At the r2SCAN level, the silver lead magnesium fluoride Ag2PbMgF6 in P21/c shows a volume per atom of 14 A^3/atom.